{"compound": "InGaZnO4 in the amorphous phase", "system": "In atom (bonded to 5 O; 3.21 Å from the defect) at interstitial H (charge +1; as a hydroxyl; nearest metals In at 2.4 Å, In at 2.7 Å, Zn at 2.8 Å, Ga at 2.8 Å and In at 2.9 Å)", "method": "r2SCAN", "remark": "not checked against measurements; a learned potential made the glass; without the cell's charged background, about 0.2 eV higher per unit of positive charge; with the core hole its sign may differ", "In 1s binding energy shift in the initial-state approximation, relative to the In mean in the pristine film [eV]": 0.38, "initial-state In 1s core-level shift (CLS) from the same atom's binding energy in the pristine structure [eV]": -0.04}